Simulation summary

With rev-vdW-DF2, we obtain for Hf(CH3O)(MeCp)2(CH3)(NH) adsorbed on Hf/N-terminated HfN(100) (remark: some starts fell apart, so it may be short-lived) an adsorbate Hf–O bond length of 2.22 Å, an adsorbate C–O bond length of 1.43 Å and an adsorbate Hf–N bond length of 2.00 Å.